Computed values

crystal  space group  theory  result
Ba₄Na₂O₁₁W₂  Amm2, orthorhombic  r²SCAN  E_f -2.77 eV atom⁻¹
NbRuSb half-Heusler  -  r²SCAN shifted to the HSE06 gap  n_∞ 4.20; electronic contribution to the dielectric constant 17.7; refractive index at 589 nm 5.49; energy at which direct absorption first reaches 1 per micrometre 2.33 eV; theoretical excess of the optical onset over the energy gap 1.31 eV; energy at which direct absorption first reaches 10 per micrometre 2.41 eV
Mo₅Ta₆V  Immm, orthorhombic  r²SCAN  avg. Bader charge (Ta) 0.47 e; avg. Bader charge (V) 0.45 e; avg. Bader charge (Mo) -0.65 e
NiCuZn2  Pmmn  r²SCAN  Im ε_inter at ħω = 3 eV 12; Im ε_inter at ħω = 5 eV 7.3
CsSnI2Cl  Cm  r²SCAN+rVV10  formation energy relative to the convex hull 35 meV per atom; E_coh per atom 2.95 eV atom⁻¹; volumetric mass density 4.23 g/cm³; formation energy per atom including spin-orbit coupling -1.240 eV atom⁻¹
C12H15NOS  P-1  HSE  theoretical bandgap energy 3.27 eV
CsVOCl4  C2  r²SCAN+rVV10  stiffness coefficient c11 24.9 GPa; stiffness coefficient c12 8.8 GPa; stiffness coefficient c13 6.7 GPa; stiffness coefficient c22 15.9 GPa; stiffness coefficient c23 15.3 GPa; stiffness coefficient c33 26.6 GPa
ordered In₂.₅Ga₀.₅F₄  I4̄, tetragonal  r²SCAN  V_zz(Ga) 0.75 ×10²¹ V/m²; EFG asymmetry parameter η at the Ga site 0.00; magnitude of C_Q(Ga) 3.11 MHz; highest pure quadrupole resonance frequency of gallium 1.55 MHz
AgAsO₆Te  P3̄1c, trigonal  r²SCAN  dE_g/dP -63.6 meV/GPa; theoretical V(dE_g/dV) 4.44 eV; theoretical V(∂E_g^dir/∂V) 4.44 eV; bulk modulus 69.8 GPa
GdI3  C2/m  r²SCAN+rVV10  density-of-states mass of conduction electrons 42 mₑ; conduction-band effective DOS at room temperature 6.9e+21 cm⁻³; energy of the next same-spin conduction band above the lowest conduction band 0.01 eV; hole eff. mass 1.4 mₑ; hole eff. mass (in-plane) 2.7 mₑ; m*_DOS,h 2.6 mₑ
Li2HfTiRh2Sn2  P-4m2  r²SCAN  formation energy relative to the convex hull 0.0 meV per atom; E_coh per atom 4.69 eV atom⁻¹; volumetric mass density 8.92 g/cm³; formation energy per atom including spin-orbit coupling -0.742 eV atom⁻¹
Ti2Ni3PdAl2  P-4m2  r²SCAN  3d-projected local density of states at the Fermi level per eV per titanium atom 1.28; 3d-projected local density of states at the Fermi level per eV per nickel atom 0.81; 4d-projected local density of states at the Fermi level per eV per palladium atom 0.36; 3p-projected local density of states at the Fermi level per eV per aluminum atom 0.37
Ba₂Cd₂Cu₂S₅  C2/m, monoclinic  r²SCAN  m_e* 0.30 mₑ
C₂₀H₅F₅  P1̄, triclinic  r²SCAN+rVV10  energy separation between the two highest valence bands 0.06 eV
In₆PdRh₅  Cmmm, orthorhombic  r²SCAN  E_f -0.51 eV atom⁻¹
YCu5Au7  Imm2  r²SCAN  interband ε_2 averaged over 800–2500 nm 57
CaCsF₇Hf  Cmcm, orthorhombic  r²SCAN shifted to the HSE06 gap  n (E ∥ a, λ = 589 nm) 1.50; b-axis refractive index at 589 nm 1.49; n (E ∥ c, λ = 589 nm) 1.49
H₆LaNaSr  P3, trigonal  HSE  theoretical bandgap energy 4.03 eV
AsO₂V  C2/m, monoclinic  r²SCAN+U  avg. Bader charge (V) 1.92 e; avg. Bader charge (As) 0.63 e; avg. Bader charge (O) -1.27 e
Ba₂NpS₆Sn  P2₁/c, monoclinic  r²SCAN+rVV10 shifted to the HSE06 gap  n_∞ 2.55; electronic contribution to the dielectric constant 6.48; refractive index at 589 nm 2.97; static electronic birefringence 0.016; birefringence Δn at 589 nm 0.089; energy at which direct absorption first reaches 1 per micrometre 2.13 eV
Cs2KSmCl6  Fm-3m  r²SCAN+rVV10  avg. Bader charge (Cs) 0.90 e; avg. Bader charge (K) 0.84 e; avg. Bader charge (Sm) 2.12 e; avg. Bader charge (Cl) -0.79 e
BaHgSbH  P3m1  r²SCAN+rVV10  V_zz(Ba) 5.69 ×10²¹ V/m²; EFG asymmetry parameter η at the Ba site 0.00; magnitude of C_Q(Ba) 32.5 MHz; highest pure quadrupole resonance frequency of barium 16.2 MHz; V_zz(Sb) -23.1 ×10²¹ V/m²; EFG asymmetry parameter η at the Sb site 0.00
C15H15FN2O3  P-1  HSE  theoretical bandgap energy 4.22 eV
Cl₆CrCs₂Na  Fm3̄m, cubic  r²SCAN+U+rVV10  separation of the two highest valence bands in the VBM spin channel 0.00 eV